Calculated properties

Task: estimate the r2SCAN+U result for Mn2PbO6 (P-31m, #162).
Answer: average volume per atom 10.7 Å³/atom

Q: What does DFT-r2SCAN give for Nb2TaB4 (Immm, #71)?
A: The formation energy per atom is -0.82 eV per atom.

Q: What does r2SCAN+U give for Ni3Zn3Bi4O16 (P2_1/c, #14)?
A: The elastic shear modulus is 51 GPa and the modulus of elasticity in tension is 132 GPa.

Task: estimate the r2SCAN+D4 result for dehydroxylated pyrophyllite (Al2Si4O11) (P-1).
Answer: net magnetic moment μ 0.00 μB/atom

When Al2Si2O9H4 (P1) is measured, the shear modulus is 19.7 GPa (kaolinite) and the Young's modulus is 51.97 GPa (kaolinite).
Task: estimate the r2SCAN+D4 result for kaolinite Al2Si2O9H4.
Answer: elastic shear modulus 29 GPa and modulus of elasticity in tension 77 GPa

Q: What does DFT-r2SCAN give for a (103)-oriented Ga7Cu2Ru surface (P4/mnc, #128)?
A: The surface energy σ is 1.06 J/m2.

Q: What does r2SCAN, Reuss's bound at 300 K give for Mn2BaP2 (I4/mmm, #139)?
A: The bulk modulus in the Reuss approximation at T = 300 K from the r2SCAN meta-GGA is 51.8 GPa.

Q: What does G0W0@r2SCAN give for 1T-RhTe2 (P-3m1, #164)?
A: The G0W0 electron lifetime at 2 eV is 9.3 fs, the electron inelastic mean free path λ at 2 eV in the G0W0 approximation is 6.8 nm, the electron inelastic mean free path λ at 5 eV in the G0W0 approximation is 2.9 nm, the quasihole lifetime at 2 eV from one-shot GW is 4.7 fs and the hole IMFP at 2 eV (G0W0) is 1.33 nm.